Within transition-state theory on PBE0-D3(BJ), the gas-phase reaction ZnCl2 + HF → ZnFCl + HCl (remark: not checked against measurements; the saddle lies below the separated products; the barrier from the reactants' complex may be much higher) is found to have a log10 of the effective first-order rate constant in s⁻¹ for 100 Pa of coreactant at 200 °C of 0.3, a log10 of the effective first-order rate constant in s⁻¹ for 100 Pa of coreactant at 300 °C of 1.0 and a log10 of the effective first-order rate constant in s⁻¹ for 100 Pa of coreactant at 400 °C of 1.5.